Simulation summary

r2SCAN with half a core hole predicts that an O atom (of a hydroxyl; neighbours Ga at 1.91 Å (which has 4 O), Zn at 2.01 Å (4 O), In at 2.41 Å (6 O); H at 0.996 Å; 1.0 Å from the defect) at interstitial H (charge +1; as a hydroxyl; nearest metals Zn at 2.4 Å, Ga at 2.5 Å, Ga at 2.5 Å, In at 2.6 Å and In at 3.0 Å) in underdense amorphous InGaZnO4 of density 5.53 g/cm³ (1 eV broadening, energy scale calibrated to ZnO's measured peak) (remark: not checked against measurements; a learned potential made the glass) has an O K-edge XAS peak cross-section (1st of 3 peaks) of 0.60 Mb, a σ_peak (O K-edge, 2nd of 3 peaks) of 1.33 Mb and a σ_peak (O K-edge XAS, peak 3 of 3) of 1.33 Mb.